compound, symmetry, functional, result, observed
RaSr3Mn4O12 (radium strontium manganese oxide), "P-6m2, #187", HSE, sizes of the largest moments within atomic spheres (Mn) 2.59 μB, -
CuClF, "Pmmn, #59", r²SCAN+rVV10, electron mass (along a) 11 m_e; electron mass (along c) 23 m_e; electron mass (along b) 32 m_e, -
GaZn3YBaO7, "P63mc, #186", r²SCAN, elastic constant (C11) 205 GPa; elastic constant (C12) 110 GPa; elastic constant (C13) 90.2 GPa; elastic constant (C33) 178 GPa; elastic constant (C44) 40.8 GPa, -
C10H12N2O6S2, P21/c, r²SCAN+rVV10, hole mass (along c) 0.86 m_e; hole mass (along b) 2.7 m_e, -
Ti3ZnGa2 intermetallic, "P4/mmm, #123", r²SCAN, field gradient Vzz (Zn) -4.70 ×10²¹ V/m²; field gradient's asymmetry (Zn) 0.00; quadrupole coupling size (Zn) 13.9 MHz; highest NQR line (Zn) 4.16 MHz; field gradient Vzz (Ga) -8.91 ×10²¹ V/m²; field gradient's asymmetry (Ga) 0.00, -
CaIrO3 (calcium iridium oxide), "P6322, #182", r²SCAN, formation energy -1.8 eV/atom, -
PaPdCu4, F-43m, r²SCAN, permittivity at 633 nm (ε1) 9.1; permittivity at 633 nm (ε2) 18, -
Nb5Cr4Mn, P4/mmm, r²SCAN, magnetisation 0.23 T; spin polarisation at Fermi level -61 %, -
V2CrZn, P4/mmm, r²SCAN, plasma frequency 2.17 eV; rms Fermi velocity 3.18 ×10⁵ m/s; resistivity times mean free path 36.2 ×10⁻¹⁶ Ω m²; lowest plasma frequency 1.79 eV; highest plasma frequency 2.34 eV; resistivity times mean free path along best axis 31.0 ×10⁻¹⁶ Ω m², -
ScPaCl6, C2/m, r²SCAN+rVV10, field gradient Vzz (Sc) 4.03 ×10²¹ V/m²; field gradient's asymmetry (Sc) 0.24; quadrupole coupling size (Sc) 21.5 MHz; highest NQR line (Sc) 4.57 MHz, -
Ti6FeS2 (titanium iron sulfide), "P-62m, #189", r²SCAN, mean Bader basin volume (Ti) 11.7 Å³; mean Bader basin volume (Fe) 20.0 Å³; mean Bader basin volume (S) 19.8 Å³, -
chalcopyrite AgAlS2, I-42d, GW (G0W0@r²SCAN), computed band gap 3.4 eV, band gap = 3.13 eV (chalcopyrite)